| crystal | space group | method | result |
|---|---|---|---|
| monoclinic K3Rh(C2O4)2Cl2·4H2O | C2/m | DFT-r2SCAN | root-mean-square displacement of K along one axis at 0 K 0.069 Å; root-mean-square displacement of Rh along one axis at 0 K 0.039 Å; root-mean-square displacement of H along one axis at 0 K 0.163 Å; root-mean-square displacement of C along one axis at 0 K 0.061 Å; root-mean-square displacement of O along one axis at 0 K 0.076 Å; root-mean-square displacement of Cl along one axis at 0 K 0.062 Å |
| zircon-type VTbO4 | - | DFT-r2SCAN | root-mean-square displacement of Tb along one axis at 0 K 0.031 Å; root-mean-square displacement of V along one axis at 0 K 0.036 Å; root-mean-square displacement of O along one axis at 0 K 0.060 Å |
| double perovskite Ca2FeOsO6 | P21/c | r2SCAN+U | root-mean-square displacement of Ca along one axis at 0 K 0.048 Å; root-mean-square displacement of Fe along one axis at 0 K 0.039 Å; root-mean-square displacement of Os along one axis at 0 K 0.025 Å; root-mean-square displacement of O along one axis at 0 K 0.056 Å |
| orthorhombic FeCoNiO4 | Imma | r2SCAN+U | root-mean-square displacement of Ni along one axis at 0 K 0.037 Å; root-mean-square displacement of Co along one axis at 0 K 0.033 Å; root-mean-square displacement of Fe along one axis at 0 K 0.037 Å; root-mean-square displacement of O along one axis at 0 K 0.051 Å |